Calculated properties

Crystal, Symmetry, System, Method, Remark, Substitution energy E_sub [eV]
Ba2Ir3O9, I23, "Ru-for-Ir substitution, 1 in every 6 substituted", DFT-PBEsol, -, -0.66
L12 CrPt3, Pm-3m, "Sn substituting for Cr, 1 in 8", N12, doubtful: it includes the strain energy of another functional's geometry, -0.76
PdAl5, I4/mcm, "Ga-for-Al substitution (9-fold site), 1 in every 40 substituted", BEEF-vdW, -, 0.05
L12 PtNi3, Pm-3m, "As-for-Pt substitution, 1 in every 8 substituted", DFT-PBEsol, -, -0.44
B5N2P2As, I-4m2, "Si-for-B substitution (next to 2 N), 1 in every 25 substituted", TM, doubtful: it includes the strain energy of another functional's geometry, 1.15
tetragonal silver gallium sulfide, -, "Ta-for-Ga substitution, 1 in every 10 substituted", r2SCAN-L, doubtful: it includes the strain energy of another functional's geometry, 1.48
HfFeAl5, P4/mmm, "Co-for-Fe substitution, 1 in every 4 substituted", DFT-PBEsol, -, -0.46
beta-indium monoselenide, P6_3/mmc, "C-for-Se substitution, 1 in every 16 substituted", MACE-MPA-0 (machine-learned potential), doubtful: it includes the strain energy of another functional's geometry, 4.55
ZrRhZnIn, F-43m, "Ta substituting for Zr, 1 in 8", DFT-r2SCAN, -, 1.11
WAlO4, C2/m, "Be-for-Al substitution, 1 in every 6 substituted", DFT-PBEsol, -, 2.82
BiTaO4, P-1, "Ru substituting for Ta (site 1 of 2), 1 in 4", SevenNet-l3i5 (machine-learned potential), -, 7.40
V4Au2CN, P-3m1, "B substituting for C, 1 in 4", DFT-PBEsol, -, 0.90
BaGa4O7, C2/c, "F-for-O substitution (site 3 of 4), 1 in every 14 substituted", PBEsol+D3, doubtful: it includes the strain energy of another functional's geometry, 0.73
Mn4Ir7Ge6, Im-3m, "Mg-for-Mn substitution, 1 in every 8 substituted", DFT-HSE06, not the ground state; doubtful: it includes the strain energy of another functional's geometry, -0.30
Cd4ZnSTe4, Cm, "As-for-Te substitution (site 2 of 4), 1 in every 12 substituted", PET-MAD-S 1.6+D3(BJ) (machine-learned potential), -, 1.13
BaInSb, Pnma, "Bi-for-Sb substitution, 1 in every 8 substituted", DFT-r2SCAN, -, 0.33
Fe3Si, Fm-3m, "Zr substituting for Fe (next to 4 Fe and 4 Si), 1 in 24", r2SCAN+rVV10, -, 0.90
Nb2CuAl3, R-3m, "Si-for-Al substitution, 1 in every 12 substituted", PET-MAD-S 1.6 (machine-learned potential), -, 0.04
Mo2GaC MAX phase, -, "Si-for-Ga substitution, 1 in every 8 substituted", r2SCAN+SOC, -, 0.04
tetragonal BaO2, I4/mmm, "Si substituting for O, 1 in 16", DFT-r2SCAN, -, 4.15
YIrZn, Cmcm, "Co substituting for Ir, 1 in 12", DFT-r2SCAN, -, 1.77
Rh3Bi2S2, I2_13, "P-for-S substitution, 1 in every 8 substituted", DFT-PBEsol, -, 0.37
Zr2Pd4ZnAl, P-3m1, "In substituting for Pd (next to 4 Pd, 3 Zn and 4 Zr), 1 in 16", r2SCAN+rVV10, -, 0.92
Mg2YPd5, I4/mmm, "Sn-for-Mg substitution, 1 in every 8 substituted", SevenNet-0 (machine-learned potential), -, 0.25
ordered Hg0.6Zn0.4Se, Cm, "Bi-for-Hg substitution (site 2 of 3), 1 in every 9 substituted", DFT-PBEsol, doubtful, 0.41
kesterite-type copper zinc germanium sulfide, -, "Ga-for-Cu substitution (site 1 of 2), 1 in every 8 substituted", DFT-HSE06, doubtful: it includes the strain energy of another functional's geometry, 2.57
Mg3Cd2HgS6, Cm, "Au-for-Cd substitution (site 2 of 2), 1 in every 6 substituted", DFT-r2SCAN, -, 2.78
Ba2PtSi, Amm2, "Ge substituting for Si, 1 in 8", mBEEF, doubtful: it includes the strain energy of another functional's geometry, -0.27
IrCu2, P-3m1, "Ag-for-Cu substitution, 1 in every 18 substituted", SevenNet-0 (machine-learned potential), -, 0.53
NbRu2Al, Fm-3m, "Bi substituting for Nb, 1 in 8", mBEEF, doubtful: it includes the strain energy of another functional's geometry, 2.94
ordered GaTe0.625S0.375, P3m1, "N-for-S substitution (site 2 of 3), 1 in every 9 substituted", r2SCAN+D3(BJ), -, 2.99
Au2Sn2Sb, Cmc21, "Pb substituting for Sn (next to 3 Au and 1 Sb), 1 in 12", DFT-r2SCAN, -, 0.00